Simulation summary

According to r2SCAN on HSE06 geometries, a Ca–Si defect pair (Ca_Zr–Si_Zr) in m-zirconium oxide (charge -1, spin 1/2, about C1 symmetry, nucleus: Zr with 7 O at 2.07 to 2.28 Å, 2.18 Å from the atom with the most spin) (remark: this charge is never the stable one; the isotropic part is numerically unsure by about 3 MHz; the isotropic part lacks core polarization; in a test radical the isotropic part was over 25% off the all-electron value) has an isotropic component of the ⁹¹Zr hyperfine tensor of 4.70 MHz. At the r2SCAN on HSE06 geometries level, a W–vacancy defect pair (W_Hf–Va_O) in ordered Hf₀.₅Zr₀.₅O₂ [Pc, monoclinic] (polar orthorhombic phase, Hf and Zr in alternate (001) planes, charge -1, spin 1/2, on the O site with 1 Hf and 2 Zr at a mean 2.11 Å, about C1 symmetry, nucleus: Zr with 7 O at 2.03 to 2.32 Å, 3.44 Å from the atom with the most spin) (remark: hardly checked against measurements for such a metal; this charge is never the stable one; the ground state is unsure; the isotropic part is numerically unsure by about 3 MHz; the isotropic part lacks core polarization; in a test radical the isotropic part was over 25% off the all-electron value) shows an isotropic component of the ⁹¹Zr hyperfine tensor of -6.58 MHz.